crystal, space group, case, method, remark, result
monoclinic HfO2, P21/c, "Ba on Hf's site next to Ti on Hf's site, charge -3, spin 1/2, about C1 symmetry, nucleus: O with 1 Ti at 1.83 Å, 1 Hf at 2.03 Å and 1 Ba at 2.40 Å, 1.83 Å from the atom with the most spin", hybrid DFT (HSE06), -, isotropic ¹⁷O hyperfine coupling a 5.67 MHz; axial ¹⁷O hyperfine coupling b (A∥ = a + 2b) -0.98 MHz; quadrupole coupling eQVzz/h of ¹⁷O 2.14 MHz; field-gradient asymmetry η 0.25; net spin on the atom (in its Voronoi cell) -0.014 electrons; net s spin on the atom (in its PAW sphere) -0.001 electrons
HfZrO4, Pc, "F on O's site next to Mg on Hf's site, polar orthorhombic phase, Hf and Zr in alternate (001) planes, charge 0, spin 1/2, on the O site with 1 Hf and 2 Zr at a mean 2.11 Å, about C1 symmetry, nucleus: O with 2 Hf at 2.02 to 2.21 Å and 1 Zr at 2.17 Å, 2.6 Å from the atom with the most spin", hybrid DFT (HSE06), this charge is never the stable one, isotropic ¹⁷O hyperfine coupling a -13.8 MHz; axial ¹⁷O hyperfine coupling b (A∥ = a + 2b) -12.2 MHz; quadrupole coupling eQVzz/h of ¹⁷O 1.79 MHz; field-gradient asymmetry η 0.69; net spin on the atom (in its Voronoi cell) 0.069 electrons; net s spin on the atom (in its PAW sphere) 0.002 electrons
alpha-aluminum oxide, -, "F_O-Ge_Al associate, charge -1, spin 1/2, about C1 symmetry, nucleus: O with 4 Al at 1.88 to 1.96 Å, 2.91 Å from the atom with the most spin", r²SCAN on HSE06 geometries, this charge is never the stable one; in a test radical the isotropic part was over 25% off the all-electron value, isotropic ¹⁷O hyperfine coupling a -58.4 MHz; axial ¹⁷O hyperfine coupling b (A∥ = a + 2b) -5.64 MHz
m-zirconium dioxide, -, "C_O-C_O associate, charge +1, spin 1/2, on the O site with 3 Zr at a mean 2.09 Å and the O site with 3 Zr at a mean 2.09 Å, about C1 symmetry, nucleus: O with 4 Zr at 2.16 to 2.28 Å, 2.97 Å from the atom with the most spin", DD-PBE0 on HSE06 geometries, -, isotropic ¹⁷O hyperfine coupling a -4.16 MHz; axial ¹⁷O hyperfine coupling b (A∥ = a + 2b) -3.15 MHz; quadrupole coupling eQVzz/h of ¹⁷O 0.51 MHz; net spin on the atom (in its Voronoi cell) 0.024 electrons
HfSiO4, I41/amd, "P on Si's site next to a vacancy of O, charge 0, spin 1/2, about Cs symmetry, nucleus: O with 1 P at 1.64 Å and 2 Hf at 2.14 to 2.24 Å, 4.3 Å from the atom with the most spin, mean of 2 alike", r²SCAN on HSE06 geometries, this charge is never the stable one; in a test radical the isotropic part was over 25% off the all-electron value, isotropic ¹⁷O hyperfine coupling a -39.1 MHz; axial ¹⁷O hyperfine coupling b (A∥ = a + 2b) -4.83 MHz
zircon (ZrSiO4), -, "P_Si-V_O associate, charge 0, spin 1/2, about Cs symmetry, nucleus: O with 1 P at 1.63 Å and 2 Zr at 2.16 to 2.25 Å, 4.31 Å from the atom with the most spin, mean of 2 alike", DD-PBE0 on HSE06 geometries, -, isotropic ¹⁷O hyperfine coupling a -28.5 MHz; axial ¹⁷O hyperfine coupling b (A∥ = a + 2b) -3.47 MHz; quadrupole coupling eQVzz/h of ¹⁷O -4.76 MHz; net spin on the atom (in its Voronoi cell) 0.022 electrons
magnesia, -, "Li_Mg-Sc_Mg associate, charge +1, spin 1/2, about Cs symmetry, nucleus: O with 5 Mg at 2.06 to 2.11 Å and 1 Li at 2.07 Å, 2.99 Å from the atom with the most spin, mean of 2 alike", r²SCAN on HSE06 geometries, "HSE06, which gave the structure, may spread the hole too far; in a test radical the isotropic part was over 25% off the all-electron value", isotropic ¹⁷O hyperfine coupling a -7.53 MHz; axial ¹⁷O hyperfine coupling b (A∥ = a + 2b) -10.8 MHz
hexagonal lanthana, -, "point defect Zn_La, charge -2, spin 1/2, about Cs symmetry, nucleus: O with 5 La at 2.38 to 2.90 Å, 3.13 Å from the atom with the most spin, mean of 3 alike", DD-PBE0 on HSE06 geometries, this charge is never the stable one, isotropic ¹⁷O hyperfine coupling a -22.2 MHz; axial ¹⁷O hyperfine coupling b (A∥ = a + 2b) -3.81 MHz; quadrupole coupling eQVzz/h of ¹⁷O 1.43 MHz; net spin on the atom (in its Voronoi cell) 0.045 electrons
zinc(II) oxide, -, "Ag_Zn-Na_Zn associate, charge 0, spin 1, about Cs symmetry, nucleus: O with 3 Zn at 1.96 to 1.97 Å and 1 Ag at 2.13 Å, 2.13 Å from the atom with the most spin", PBEsol on HSE06 geometries, -, isotropic ¹⁷O hyperfine coupling a -2.86 MHz; axial ¹⁷O hyperfine coupling b (A∥ = a + 2b) 4.01 MHz; quadrupole coupling eQVzz/h of ¹⁷O 1.78 MHz; net spin on the atom (in its Voronoi cell) 0.108 electrons
C-type yttria, -, "point defect Zn_Y, charge +1, spin 1, on the Y site with 6 O at a mean 2.28 Å, about C2 symmetry, nucleus: O with 4 Y at 2.24 to 2.38 Å, 2.8 Å from the atom with the most spin, mean of 2 alike", r²SCAN on HSE06 geometries, "a lower, rearranged state exists; in a test radical the isotropic part was over 25% off the all-electron value", isotropic ¹⁷O hyperfine coupling a -9.20 MHz; axial ¹⁷O hyperfine coupling b (A∥ = a + 2b) -8.27 MHz
anatase titania, -, "vanadium dopant on a Ti site, charge 0, spin 1/2, about Cs symmetry, nucleus: O with 2 Ti at 1.91 to 1.96 Å and 1 V at 2.00 Å, 2.0 Å from the atom with the most spin", hybrid DFT (HSE06), -, isotropic ¹⁷O hyperfine coupling a 3.39 MHz; axial ¹⁷O hyperfine coupling b (A∥ = a + 2b) -1.05 MHz; quadrupole coupling eQVzz/h of ¹⁷O -1.94 MHz; field-gradient asymmetry η 0.52; net spin on the atom (in its Voronoi cell) -0.001 electrons; net s spin on the atom (in its PAW sphere) -0.001 electrons
monoclinic gallium(III) oxide, -, "Sn_Ga-Zn_Ga associate, charge +1, spin 1/2, on the Ga site with 4 O at a mean 1.84 Å and the Ga site with 6 O at a mean 2.00 Å, about Cs symmetry, nucleus: O with 1 Zn at 2.02 Å and 2 Ga at 2.05 Å, with the most spin", DD-PBE0 on HSE06 geometries, -, isotropic ¹⁷O hyperfine coupling a -52.4 MHz; axial ¹⁷O hyperfine coupling b (A∥ = a + 2b) -130 MHz; quadrupole coupling eQVzz/h of ¹⁷O -14.0 MHz; net spin on the atom (in its Voronoi cell) 0.884 electrons
bixbyite indium(III) oxide, -, "point defect Tc_In, charge +1, spin 3/2, on the In site with 6 O at a mean 2.18 Å, about S6 symmetry, nucleus: O with 4 In at 2.15 to 2.20 Å, 4.51 Å from the atom with the most spin, mean of 6 alike", DD-PBE0 on HSE06 geometries, -, isotropic ¹⁷O hyperfine coupling a -0.32 MHz; axial ¹⁷O hyperfine coupling b (A∥ = a + 2b) -0.13 MHz; quadrupole coupling eQVzz/h of ¹⁷O 1.17 MHz; net spin on the atom (in its Voronoi cell) 0.002 electrons
aluminum nitride, -, "Li_Al-O_N associate, charge 0, spin 1/2, about Cs symmetry, nucleus: O with 3 Al at 1.86 to 1.88 Å and 1 Li at 2.03 Å, part of the defect, 3.42 Å from the atom with the most spin", PBEsol on HSE06 geometries, -, isotropic ¹⁷O hyperfine coupling a 0.20 MHz; axial ¹⁷O hyperfine coupling b (A∥ = a + 2b) -0.48 MHz; quadrupole coupling eQVzz/h of ¹⁷O 2.41 MHz; net spin on the atom (in its Voronoi cell) 0.002 electrons
alpha-quartz SiO2, P3221, "Ge on Si's site next to interstitial Li, charge 0, spin 1/2, about C1 symmetry, nucleus: O with 1 Si at 1.61 Å, 1 Li at 1.87 Å and 1 Ge at 1.88 Å, 1.88 Å from the atom with the most spin", DD-PBE0 on HSE06 geometries, this charge is never the stable one, isotropic ¹⁷O hyperfine coupling a -21.7 MHz; axial ¹⁷O hyperfine coupling b (A∥ = a + 2b) -1.83 MHz; quadrupole coupling eQVzz/h of ¹⁷O -5.77 MHz; net spin on the atom (in its Voronoi cell) 0.010 electrons
rutile GeO2, P42/mnm, "As on Ge's site next to Si on Ge's site, charge 0, spin 1/2, about C2v symmetry, nucleus: O with 2 Ge at 1.87 to 1.90 Å and 1 As at 1.95 Å, 1.95 Å from the atom with the most spin, mean of 2 alike", r²SCAN on HSE06 geometries, this charge is never the stable one; in a test radical the isotropic part was over 25% off the all-electron value, isotropic ¹⁷O hyperfine coupling a -105 MHz; axial ¹⁷O hyperfine coupling b (A∥ = a + 2b) -14.8 MHz